Simulation summary

We ran RPBE-D3//r²SCAN+rVV10 on PH$_{3}$ adsorbed on the α-cristobalite SiO$_{2}$ (101) surface (4.9 single silanols nm⁻²) (molecular adsorption, coverage 0.61 nm⁻²) (remark: the same calculation in r2SCAN+rVV10 missed its lab check) and found that its adsorption energy, defined as E(adsorbate/surface) − E(surface) − E(free adsorbate) is -0.28 eV.